Cs2TlYF6 [Fm-3m] by HSE06 hybrid DFT -> formation energy from the elements -3.22 eV/atom